Simulation summary

Within PET-OMat-S (machine-learned potential), TaSi₂C₃ (#119) is found to have a formation energy per atom of 0.03 eV per atom.
Within DFT (LDA), a sheet of WReO6 (remark: doubtful) is found to have an electron work function of 6.21 eV.
Within HSEsol, BiAg₅S₄ (#36) is found to have a calculated VBM–CBM gap of 1.05 eV.
Within DFT-r2SCAN, Mn₅Nb₅Si₆ (#157) (at 4 GPa) (remark: doubtful) is found to have an average volume per atom of 14.3 Å³/atom.
Pt4Ge3Si3 (P-6m2) (+3% uniaxial strain along [11-20]) was studied in DFT-r2SCAN, where its average volume per atom equals 16.9 Å³/atom.
Within DFT-PBEsol, ordered GeS₀.₅Se₀.₅ (#166) (remark: without LO-TO splitting) is found to have a highest-frequency Γ mode without LO–TO splitting of 199 cm^-1.
Within DFT-PBE, a sheet of TaSe₂ (-1.2% biaxial strain in its plane) is found to have an electronic density of states near the Fermi level (within about 0.2 eV) of 0.810 states/eV per atom, a strain-induced change in total energy of 4.320 meV per atom and a mean in-plane 2D stress (positive = tensile) of -1.653 N/m.
Within DFT-PBEsol, InAl2Bi3 (P3m1) is found to have a bulk modulus B_0 of 40 GPa.